Simulation summary

crystal; system; functional; remark; lowest principal value of the elastic dipole (positive if it expands the crystal) (charge +1, Fermi level at the valence band top) [eV]; middle principal value of the elastic dipole (positive if it expands the crystal) (charge +1, Fermi level at the valence band top) [eV]; highest principal value of the elastic dipole (positive if it expands the crystal) (charge +1, Fermi level at the valence band top) [eV]
2H-aluminum nitride; zinc-zirconium pair (ZnAl–ZrAl), lowest-energy structure taken separately for each charge; r2SCAN; not checked against measurements; 14.1; 16.3; 16.5